rhombohedral Bi$_{2}$Se$_{3}$ (R$\bar{3}$m), geometry: r2SCAN-rVV10
functional: AFQMC
cohesive energy: 3.04 eV/atom
experiment: cohesive energy = 2.62 eV per atom (heats of formation)

CaCu5-type LaNi5 (P6/mmm)
functional: r²SCAN
cohesive energy: 4.75 eV/atom

alpha-Ta$_{2}$C (P$\bar{3}$m1)
functional: r²SCAN+rVV10
cohesive energy: 8.85 eV/atom
experiment: Ta2C (hexagonal): cohesive energy = 8.58 eV per atom (atomization energy from thermochemical data at 298 K)

tetragonal Ag$_{2}$Y (I4/mmm)
functional: r²SCAN
cohesive energy: 3.61 eV/atom

AlScO$_{3}$ perovskite
functional: r²SCAN
cohesive energy: 6.79 eV/atom

wolframite-type MoMnO$_{4}$
functional: r²SCAN
cohesive energy: 5.53 eV/atom

low-temperature GeS$_{2}$ (Fdd2)
functional: r²SCAN
cohesive energy: 3.66 eV/atom
experiment: GeS2 (phase not stated): cohesive energy = 3.63 eV per atom (heats of formation)

orthorhombic VAgRb$_{2}$S$_{4}$ (Fddd)
functional: r²SCAN
cohesive energy: 3.74 eV/atom

monoclinic Ti$_{3}$O$_{7}$H$_{2}$ (C2/m)
functional: r²SCAN
cohesive energy: 5.89 eV/atom

spinel Cr$_{2}$MnS$_{4}$
functional: r²SCAN+rVV10
cohesive energy: 4.44 eV/atom

chalcopyrite CuTlSe$_{2}$
functional: r²SCAN
cohesive energy: 3.06 eV/atom

Li3Al2 (R-3m)
functional: r²SCAN+rVV10
cohesive energy: 2.66 eV/atom